First-principles data

According to RPBE ΔSCF on r2SCAN+rVV10 geometries, a surface Mo atom (bonded to 10 Mo, and to N of the adsorbate; 0.1 Å above the adsorbate-free surface's top heavy atom; one of 2 alike) beside intact adsorbed imidazole on bare Mo(110) surface (coverage 0.89 per nm²) (remark: its lab check passed, but had no case like this) has a core-level Mo 3d5/2 binding energy (from the Fermi level, calibrated to one measured line) of 227.81 eV and a core-level Mo 3d5/2 binding-energy shift (relative to the substrate's own line) of -0.08 eV.